First-principles data

Calculations on the initial uptake of MoCl5 after the inhibitor butylphosphonic acid (100 Pa; a layer with a one-molecule gap in each cell wherever it stays, which leaves SiOCH with none) on clean Mo(110) vs. SiOCH modelled as methylated a-SiO2 with 2.8 Si-CH3/nm² and 1.4 OH/nm² (precursor at 10 Pa) with transition-state theory on rev-vdW-DF2//r²SCAN+rVV10 (no better than guessing on published processes) (remark: this method missed its lab check on sticking probabilities; first steps on ideal surfaces, not a film's selectivity; one patch of a glass that a learned potential made; the limits are for a further step that takes 1 s or no time; the slab may have a lower form; this approach missed its lab check on selectivity) yield a lower limit of log10 of the uptake rate on Mo(110) over that on SiOCH (250 °C) of -1.0 and a upper limit of log10 of the uptake rate on Mo(110) over that on SiOCH (250 °C) of 4.2.